Simulation summary

Within r²SCAN+rVV10, W in place of Hf at the 180° domain wall on (100) in polar orthorhombic (Pca21) HfO2 (with the tetragonal pattern kept and the polar layers in register, charge +2, defect at (0, 0, 0) of the non-polar parent's cell, one defect per 51 Å² of wall) is found to have a minimum bond length at W in the minimum-energy configuration at the domain wall of 1.83 Å, a Bader charge of W at its most stable site at the domain wall of 3.15 e, a minimum bond length at W in the domain where the defect is lowest in energy of 1.83 Å and a Bader charge on W in the energetically favoured domain of 3.15 e.